Simulation summary

gas-phase dissociative electron attachment e⁻ + SiF4(NMe3) → SiF4⁻ + NMe3 by r2SCAN-D4//ωB97X-D3(BJ) (remark: not checked against measurements) -> minimum energy thermochemically required for the reaction at 0 K 0.74 eV
bare Si(100), with buckled dimers (p(2×2)), N atom (in C9H17HfN2; bonded to 2 C and Hf, and to Si of the surface) of the adsorbed product of the step HfCp(NMe2)3 → Hf(C5H5)(NMe2)2* + NMe2*, coverage 0.85 per nm² by HSE06 ΔSCF on r2SCAN+rVV10 geometries (remark: not checked against measurements; the product may have lower forms) -> binding-energy shift of the N 1s photoelectron line from that of N with 2 C and one Hf as bonded neighbours in the gaseous HfCp(NMe2)3 precursor 1.53 eV
CaAu<sub>5</sub> (F-43m), at the r2SCAN equilibrium geometry by HSE06 + Boltzmann transport with a constant mean free path (remark: not checked against measurements) -> three-axis average of the transverse orbital MR at a field-mean free path product of 100 T nm 2.0 %, three-axis average of the transverse orbital MR at a field-mean free path product of 1000 T nm 43 %, orbital magnetoresistance with field parallel to current (average of three axes, B times mean free path = 100 T nm) 1.4 %, orbital magnetoresistance with field parallel to current (average of three axes, B times mean free path = 1000 T nm) 29 %
gaseous SiMe2(OEt)2, name: diethoxydimethylsilane by ωB97X-D3(BJ) -> zero-point vibrational energy 5.931 eV
an N vacancy near the interface of Si2N2O on Si(001), 2.6 Å into the amorphous Si2N2O from interface 2, at a site bonded to 3 Si by DFT-HSE06 (remark: one site in one model; the defect moves or rebonds away from this site) -> net spin polarization N↑ − N↓ in charge state -1 0.00 μ_B, d<sub>min</sub>(Si–Si) across the vacancy, q = -1 3.14 Å
InGaZnO<sub>4</sub> in the amorphous phase, O atom (bonded to 1 In and 3 Zn; 3.04 Å from the defect) at an O vacancy holding one H (charge +1; as H on metal; the missing O was bonded to 1 Ga and 3 Zn; nearest metals Zn at 1.8 Å, Zn at 1.9 Å, Zn at 2.6 Å, Ga at 3.0 Å and In at 3.4 Å) by DFT-r2SCAN (remark: not checked against measurements; a learned potential made the glass; without the cell's charged background, about 0.2 eV higher per unit of positive charge; with the core hole its sign may differ) -> ΔE<sub>B</sub>(O 1s, initial state) with respect to the pristine-film O average 0.22 eV, O 1s binding energy shift without final-state effects, relative to the same atom in the absence of the defect 0.14 eV
pair of bare Ru(0001) and, as its reference, amorphous SiO<sub>2</sub> with 4.1 OH/nm², initial uptake of tetrakis(ethylmethylamido)hafnium after the inhibitor butanal (100 Pa; a full layer wherever it stays), precursor pressure at the surface 10 Pa by transition-state theory on rev-vdW-DF2//r2SCAN+rVV10 (no better than guessing on published processes) (remark: this method missed its lab check on sticking probabilities; first steps on ideal surfaces, not a film's selectivity; one patch of a glass that a learned potential made; the slab has a lower form; this approach missed its lab check on selectivity; uptake on Ru(0001) may be too high; uptake on SiO2 may be too high) -> orders of magnitude by which uptake on Ru(0001) is faster than on SiO<sub>2</sub> at 150 °C -17.5, orders of magnitude by which uptake on Ru(0001) is faster than on SiO<sub>2</sub> at 250 °C -16.2, orders of magnitude by which uptake on Ru(0001) is faster than on SiO<sub>2</sub> at 350 °C -15.3
bare TiN(100), reaction MoOCl4 → MoOCl3* + Cl* at a full inhibitor layer of acetylacetone (enol) (bound by Hacac → C5H7O2* + ½ H2; 3.4 per nm²), less one molecule per cell,, 1.78 nm² cell, gas at 10 Pa by transition-state theory on r2SCAN+rVV10 (remark: not checked against measurements; from a constrained structure, not a true saddle; its electronic state is in doubt; with estimated vibrations) -> lg(k<sub>rev</sub>/s⁻¹), T = 400 °C 12.6, log10 of the forward rate per site in s⁻¹ at 400 °C, ignoring the reverse reaction 4.1
dissociation step *CCCHCHCC → *CHCHCC + *C2 on the (321) facet of Mo by r2SCAN+rVV10//rev-vdW-DF2 (remark: not checked against measurements) -> reaction energy at infinite separation of the adsorbed species -0.54 eV
tetragonal BaTiO3 (P4mm), Zr on Ba's site by DD-RSH-CAM (remark: the perfect host is probably unstable at 0 K) -> free-to-bound emission linewidth at 300 K (hole capture in charge state +1) 0.78 eV
pair of identically oriented InSe monolayers stacked as AbbA BccB, under 4 GPa of vertical compressive stress, atomic planes lettered upward, capitals mark anions by rev-vdW-DF2 (remark: not checked against measurements; sensitive to the choice of valence shells) -> interlayer gap Δz between the interfacial atomic planes 2.554 Å
iridium (Ir) (Fm-3m), free-standing 2.32 nm thick (110) film, 17 monolayers, 300 K, transport along [001] by DFT-r2SCAN (remark: not checked against measurements) -> ballistic conductance per unit width 38.5 G₀/nm, Sharvin conductance per unit cross section G<sub>Sh</sub>/A 1.29 ×10¹⁵ S/m², ballistic conductance per unit area normalised by its bulk value 0.637, ratio of electrical conductivity to that of the bulk for a common constant relaxation time 0.373
intermediate in the aqueous cleavage of the Ga-As bond of Ga(OH)2(H2O)-AsH2 (a cluster model of GaAs) by water, 2 further explicit waters, in pure water, hydrolysis; at this point: with the bond whole and no new group other than water on the metal by B3LYP-D4/C-PCM -> Ga–As distance to the leaving group 2.494 Å
baddeleyite-type (P21/c) ZrO<sub>2</sub> with 6.25% Mo substitution and 3.12% charge-compensating vacancies, both as a share of cation sites, fully relaxed Zr<sub>29</sub>Mo<sub>2</sub>O<sub>64</sub> supercell, one special quasi-random structure by r2SCAN+rVV10 (remark: not checked against measurements) -> average high-frequency dielectric constant ε<sub>∞</sub> 5.06
gallium oxide (Ga<sub>2</sub>O<sub>3</sub>) (C2/m), isostructural with β-Ga2O3, cell edges b < c < a, β = 104°, stretched by the same strain in all directions within (100), free to relax perpendicular to that plane by DFT-r2SCAN -> length of the most stretched Ga–O bond at 0% biaxial strain 2.078 Å, length of the most stretched Ga–O bond at 0.8% biaxial strain 2.093 Å, length of the most stretched Ga–O bond at 2% biaxial strain 2.116 Å, length of the most stretched Ga–O bond at 4% biaxial strain 2.159 Å, length of the most stretched Ga–O bond at 6% biaxial strain 2.207 Å
zirconia (ZrO<sub>2</sub>) (Pca2<sub>1</sub>), Y<sub>Zr</sub> by r2SCAN with HSE06 band edges (remark: the carriers may be the host's own; a charge may not be stable; this method missed its lab check) -> max. stable charge state q 1 e